Crystal  System  Functional  Remark  Result
loss of F⁻ from SnF₄ on gas-phase electron attachment to leave neutral SnF₃  -  ωB97M-V//ωB97X-D3(BJ)  not checked against measurements  0 K thermochemical threshold energy 1.17 eV
β-Si3N4(0001) with 6.0 NH2 and 6.0 NH per nm²  reaction N-H* + N-Hf(NH2)3* → (N)2Hf(NH2)2* + NH3 (condensation; following N-H* + HfCl4 → N-HfCl3* + HCl and then N-HfCl3* + NH3 → N-HfCl2(NH2)* + HCl and then N-HfCl2(NH2)* + NH3 → N-HfCl(NH2)2* + HCl and then N-HfCl(NH2)2* + NH3 → N-Hf(NH2)3* + HCl; the grafted Hf is bonded to one N and two NH2 of the surface), 1.50 nm² cell  transition-state theory on rev-vdW-DF2//r2SCAN+rVV10  not checked against measurements  log k (base 10, s⁻¹), 100 °C 10.7; log k (base 10, s⁻¹), 200 °C 11.1; log k (base 10, s⁻¹), 300 °C 11.4; log k (base 10, s⁻¹), 400 °C 11.7
the aqueous half-reaction [MoO2Cl2(OH)(H2O)]⁻ + e⁻ ⇌ [MoO2Cl2(OH)]²⁻ + H2O  -  ωB97M-V/C-PCM//B3LYP-D4 with no outer waters and a literature proton hydration energy  the same calculation in ωB97M-V/SMD missed its lab check  E° vs SHE -0.22 V
zinc-blende SiGe  Ta_Si, chemically ordered alloy, total spin moment of 0 μ_B in the +1 charge state and 1 μ_B in the 0 charge state, with the +1 state in a metastable geometry  r2SCAN meta-GGA  one charge would lose its carrier to a band; such barriers missed their lab check, and real ones can be far lower  classical hole-capture energy barrier from the crossing of the configuration-coordinate curves, initial charge 0 0.02 eV; Marcus hole-capture barrier, q = 0 0.02 eV
an isolated pair of neutral Br and Lu atoms  lowest electronic state found, relative to the separate atoms  scalar-relativistic Hartree-Fock  not checked against measurements  interatomic potential at 1.4 Å 40.77 eV; interatomic potential at 1.5 Å 26.92 eV; interatomic potential at 1.6 Å 17.26 eV; interatomic potential at 1.8 Å 5.606 eV; interatomic potential at 2 Å -0.183 eV; interatomic potential at 2.2 Å -2.896 eV
non-crystalline SiO₂ carrying 4.1 OH per nm² of surface  C atom (in a molecule with no bond to the surface; bonded to 2 H and 2 C; C-C 1.48 to 1.52 Å) of intact adsorbed butanal, areal coverage of 0.69 per square nanometer  PBEsol ΔSCF on r2SCAN+rVV10 geometries  its lab check passed, but had no case like this; one small patch, and a learned potential made the glass; the surface is metastable, as it has a lower form; at best metastable, as a reacted form is lower  EB(C 1s) (adsorbate-free surface E_vac = 0, calibrated to one experimental line) 290.87 eV
amorphous InGaZnO₄  O atom (bonded to 2 In and 1 Ga; 3.21 Å from the defect) at an O vacancy (charge 0; the missing O was bonded to 1 In, 1 Ga and 1 Zn; nearest metals Zn at 1.7 Å, Ga at 1.7 Å, In at 2.5 Å, Ga at 2.6 Å and In at 2.9 Å)  HSE06 on r2SCAN geometries  such values missed their lab check; a learned potential made the glass; includes a lasting rearrangement of the glass  ¹⁷O NMR quadrupolar coupling parameter C_Q 5.85 MHz
In-Ga-Zn oxide (amorphous, 4:2:3 metal atomic ratio)  24 Zn atoms, quenched structure 6, no defects  HSE06 on r2SCAN geometries  such values missed their lab check; a learned potential made the glass  mean absolute ⁶⁷Zn quadrupolar coupling constant C_Q over all sites 23.4 MHz; site-averaged magnitude of the ⁶⁷Zn NMR quadrupolar coupling C_Q (18 sites with 4 O in the first coordination shell) 24.1 MHz; site-averaged magnitude of the ⁶⁷Zn NMR quadrupolar coupling C_Q (6 sites with 5 O in the first coordination shell) 21.4 MHz
gaseous TaCl4(OMe)  name: tetrachloro(methoxo)tantalum  r2SCAN-D4//ωB97X-D3(BJ)  not checked against measurements  vertical ionization energy 10.18 eV; ionization energy (adiabatic) 9.60 eV; electron affinity (vertical) 1.11 eV; adiabatic electron affinity 1.88 eV; anion vertical electron detachment energy (VEDE) 2.16 eV
initially clean Mo(110) after adsorption of 4.8 F atoms per nm²  A = 0.84 nm² per surface cell  r2SCAN+rVV10  -  initial mean Bader charge of surface Mo later bonded to 1 added F -0.07 e; q_Mo from Bader analysis, averaged over surface Mo with 1 bonded added F, after modification 0.17 e; average backbond length to Mo before the modification for surface Mo bound to 1 of the added F (intact backbonds only) 2.695 angstrom; average length of the unbroken Mo–Mo back bonds after surface modification, for surface Mo atoms with 1 added F attached 2.705 angstrom
non-polar orthorhombic (Pbcn) HfO2 with La on 6.25% of the cation sites, Al on 6.25% of the cation sites and compensating vacancies on 3.12% of the O sites  stress-free, one quasi-random Hf28La2Al2O62 cell  r2SCAN+rVV10  -  volume per cation site 36.21 Å3
antiparallel bilayer of boron phosphide on WS2 sliding from AbA Ba to AbA Cb stacking  anion positions in capital letters, lowest plane first, strained to remove the lattice mismatch  DFT-LDA  not checked against measurements  peak interlayer shear stress (out of AbA Cb stacking) 654 MPa